tetragonal Pb2RuSbO6 (P4/mmm) (at 4 GPa) was studied in optB88-vdW, where its density of states within about 0.2 eV of the Fermi level equals 0.351 states/eV per atom. orthorhombic PdPtFe2 (Pmmm) was studied in MACE-MPA-0 (machine-learned potential) (remark: without LO-TO splitting), where its top optical phonon equals 203 cm⁻¹.